Computed values

Crystal, Symmetry, Method, High-frequency dielectric constant calculated with r2SCAN, expt.
ZnMo3Se4, "P1, No. 1", "r²SCAN, on the structure from r²SCANh", 13.83, -
CuGaGeSiAs2P2, "P1, No. 1", "r²SCAN, on the structure from HSE06", 13.23, -
lead bismuth oxyiodide, "Cmcm, No. 63", "r²SCAN, on the structure from HSE06", 6.15, -
Li2Ti3Pd2AuInAl2, "Imm2, No. 44", "r²SCAN, on the structure from B3LYP", 24.27, -
orthorhombic calcium titanate, -, "r²SCAN, on the structure from r²SCAN", 5.64, electronic permittivity 6.3 (perovskite)
Zr6Ta2Ir5Ag3Sn6Ge2, I-43m, "r²SCAN, on the structure from HSEsol", 17.84, -